Computed values

| Crystal | Case | Functional | Remark | Al 2p3/2 binding energy shift relative to the substrate peak [eV] |
|---|---|---|---|---|
| OH-terminated amorphous Al2O3 (7.2 OH nm⁻²) | surface Al atom (bonded to 6 O; 2.8 Å below the surface's top heavy atom) | PBEsol ΔSCF on r²SCAN+rVV10 geometries | one small patch, and a learned potential made the glass; the surface is metastable, as it has a lower form | 0.43 |